{"formula": "Hf5Tc2Ni3Sb5", "sg": "C2, monoclinic", "xc": "r2SCAN meta-GGA", "rms Fermi velocity [10⁵ m/s]": 1.39}
{"formula": "Ti3Re3Si2P", "sg": "P-62m", "xc": "GGA-PBE", "magnetic moment [μ_B/atom]": 0.0}
{"formula": "Mo3Re3BeSi2", "sg": "P-62m, hexagonal", "xc": "r2SCAN meta-GGA", "volume [Å³/atom]": 14}
{"formula": "KNa2Nb2O4", "sg": "R-3m, rhombohedral", "xc": "GGA-PBEsol", "mass density [g/cc]": 4.70, "D(E_F) [per eV per atom]": 0.04}
{"formula": "NaCl (common salt)", "sg": "P63/mmc, hexagonal", "xc": "r2SCAN meta-GGA", "formation energy per atom [eV per atom]": -2.0, "experiment": "NaCl (Fm-3m): formation enthalpy = -411 kJ/mol, or -2.13 eV/atom (298 K, bomb calorimetry)"}
{"formula": "CsIrS2", "sg": "P63/mmc, hexagonal", "xc": "r2SCAN meta-GGA", "formation energy per atom [eV per atom]": -0.8}
{"formula": "LuOCl (lutetium oxide chloride)", "sg": "P4/nmm, tetragonal", "xc": "r2SCAN+D4", "static ε_r": 18}
{"formula": "ErScO3", "sg": "P63cm, hexagonal", "xc": "r2SCAN meta-GGA", "mass density [g/cc]": 6.62, "decomposition energy ΔE_d (compound minus competing phases) [meV/atom]": 30}
{"formula": "BiSI (bismuth thioiodide)", "sg": "P4/mmm, tetragonal", "xc": "r2SCAN+D4", "mass density [g/cc]": 6.31, "decomposition energy ΔE_d (compound minus competing phases) [meV/atom]": 211, "experiment": "BiSI (Pnma): density = 6.87 g/cm³ (298 K, X-ray)"}
{"formula": "Ba2B6O9(OH)4", "sg": "P21, monoclinic", "xc": "r2SCAN, of the electrons alone, at long wavelengths", "n": 1.657, "birefringence": 0.045}
{"formula": "Li2RhIn", "sg": "F-43m, cubic", "xc": "r2SCAN meta-GGA", "magnetic moment [μ_B/atom]": 0.0}
{"formula": "Zn3BeTe4", "sg": "I-42m, tetragonal", "xc": "HSE06, on the structure from r2SCAN+rVV10, of the electrons alone, at long wavelengths", "index of refraction calculated with HSE06": 2.689, "birefringence at the HSE06 level": 0.008}
{"formula": "Cs3PtSnGe3", "sg": "P21/m, monoclinic", "xc": "a learned potential, on a structure that the potential relaxed and DFT didn't", "volume after relaxation with a machine-learning interatomic potential instead of DFT [Å³/atom]": 35.50, "formation energy from a machine-learning potential on its own relaxed structure without DFT relaxation [eV per atom]": -0.266, "MLIP energy above competing phases (MLIP-relaxed structure, no DFT relaxation) [meV/atom]": 86}
{"formula": "ScNbO3F2", "sg": "Pc, monoclinic", "xc": "r2SCAN meta-GGA", "magnetic moment [μ_B/atom]": 0.0}
{"formula": "MgHf2N3", "sg": "P-3m1", "xc": "GGA-PBEsol", "magnetic moment [μ_B/atom]": 0.0}
{"formula": "BaZn", "sg": "Pm-3m, cubic", "xc": "r2SCAN, from the optical spectrum", "free-carrier plasma energy [eV]": 4.95}
{"formula": "In3SbTe2", "sg": "P-3m1", "xc": "r2SCAN meta-GGA", "magnetic moment [μ_B/atom]": 0.0}
{"formula": "Y2Ga2AlSi", "sg": "P-6m2, hexagonal", "xc": "phonons alone in r2SCAN, at 300 K", "r2SCAN electron mean free path at 300 K [nm]": 9.5}
{"formula": "In7Ga3Sn", "sg": "I4mm, tetragonal", "xc": "r2SCAN meta-GGA", "mass density [g/cc]": 7.07, "E_coh [eV per atom]": 2.53, "D(E_F) [per eV per atom]": 0.43}
{"formula": "half-Heusler YAuPb", "xc": "GGA-PBE", "mass density [g/cc]": 10.19, "decomposition energy ΔE_d (compound minus competing phases) [meV/atom]": -66, "E_coh [eV per atom]": 4.09, "D(E_F) [per eV per atom]": 0.07}
{"formula": "Cs2Sn2O3", "sg": "I213, cubic", "xc": "r2SCAN+rVV10", "pressure coefficient of the mean refractive index [10⁻³ per GPa]": 28.90, "stress-optical constant C_max [per TPa]": 20.9, "maximum M_2 (longitudinal acoustic mode) [10⁻¹⁵ s³/kg]": 37.66, "highest value of the Brillouin figure n⁷p²/(ρv) [10⁻⁹ m² s/kg]": 366.9}
{"formula": "Mg5Pd", "sg": "P4/mmm, tetragonal", "xc": "r2SCAN meta-GGA", "formation energy per atom [eV per atom]": -0.2}
{"formula": "RbBiO2", "sg": "C2/c, monoclinic", "xc": "a calculation of effective masses (r2SCAN on HSE06's structure, without spin-orbit coupling)", "minimum eigenvalue of the hole effective-mass tensor [m₀]": 0.95, "largest principal effective mass of holes [m₀]": 7.81, "vertical energy spacing from the valence band edge to the next band below [eV]": 0.89, "minimum energy separation to the next conduction band for states near the CBM [eV]": 1.14, "minimum VB1–VB2 splitting over states near the VBM [eV]": 0.69}
{"formula": "Na2PdH6", "sg": "Fm-3m, cubic", "case": "temperature: 300, doping: 20", "xc": "a relaxation time of 10 fs in r2SCAN with spin-orbit coupling", "doping-optimized n-type power factor at 300 K for a 10 fs scattering time [μW/(cm K²)]": 8.3, "p-type PF_max (300 K, τ = 10 fs) [μW/(cm K²)]": 60.2}